Simulation summary

Q: What does MACE-MPA-0 (machine-learned potential) give for hexagonal YAg3Si2 in #191?
A: The arithmetic mean of the Voigt and Reuss shear moduli is 33.45 GPa, the VRH Young's modulus is 89.26 GPa, the second-order elastic constant C11 is 135.8 GPa, the second-order elastic constant C12 is 74.01 GPa, the second-order elastic constant C13 is 62.65 GPa and the second-order elastic constant C33 is 138.1 GPa.

Q: What does GGA-PBEsol give for rhombohedral SnSi13 in #146 (constrained to the GeSi13 lattice)?
A: The arithmetic mean of the Voigt and Reuss shear moduli is 57.96 GPa, the VRH Young's modulus is 145.9 GPa, the second-order elastic constant C11 is 185.5 GPa, the second-order elastic constant C12 is 62.73 GPa and the second-order elastic constant C13 is 54.13 GPa.

Q: What does PET-MAD-S 1.6 (machine-learned potential) give for rhombohedral SnGeSi8C10 in #160?
A: The arithmetic mean of the Voigt and Reuss shear moduli is 157.4 GPa, the VRH Young's modulus is 372.7 GPa, the second-order elastic constant C11 is 424.6 GPa, the second-order elastic constant C12 is 102.0 GPa, the second-order elastic constant C13 is 57.77 GPa and the second-order elastic constant C33 is 486.4 GPa.

Task: estimate the SevenNet-0+D3(BJ) (machine-learned potential) result for tetragonal PbAl2ZrO6 in #123.
Answer: arithmetic mean of the Voigt and Reuss shear moduli 104.2 GPa, VRH Young's modulus 268.2 GPa, second-order elastic constant C11 332.2 GPa, second-order elastic constant C12 170.0 GPa, second-order elastic constant C13 136.3 GPa and second-order elastic constant C33 337.6 GPa